Simulation summary

optB88-vdW//r2SCAN+rVV10 predicts that (1-ethyl-1,4-cyclohexadiene)(ethylbenzene)ruthenium adsorbed on a full inhibitor layer of trimethoxy(propyl)silane (bound by Si(nPr)(OMe)3 → SiC5H13O2* + CH3O*; 1.7 per nm²) on clean TiN (100) facet (lateral cell area: 1.78 nm²) (remark: not checked against measurements; its electronic state is in doubt) has a molecular adsorption energy (negative if bound) of -0.89 eV.

r2SCAN+rVV10 predicts that MoO2Br2 adsorbed on clean Pt(111) (lateral cell area: 1.07 nm²) (remark: its electronic state is in doubt; the adsorbed molecule has a nearly broken bond) has a change in the cell's dipole moment on adsorption (positive if its positive end points outward) of -0.01 e Å, a change in work function on adsorption of 0.03 eV, a zero-point correction to the adsorption energy of 0.00 eV and a harmonic entropy of adsorption (250 °C, 1 bar) of -186 J/(mol K).